## cubic RuAl in Pm-3m, #221, Ti dissolved, chemical-potential range limited by precipitation of the pure elements or by vacancies forming spontaneously, without other compounds as competing phases
PBEsol on r²SCAN geometries results
remark: the same calculation in r2SCAN missed its lab check; this route is in doubt
equilibrium Ea for Ru-vacancy-assisted diffusion from the ground-state site, Ru-rich: 5.80 eV
Ru-rich equilibrium activation enthalpy of diffusion via V_Al, with its most stable site as the zero of energy: 5.94 eV
Al-rich equilibrium activation enthalpy of diffusion via V_Ru, with its most stable site as the zero of energy: 2.58 eV
equilibrium Ea for Al-vacancy-assisted diffusion from the ground-state site, Al-rich: 7.73 eV